- caesium nitrite (CsNO2) in No. 38: r2SCAN+rVV10 bulk modulus B0 22 GPa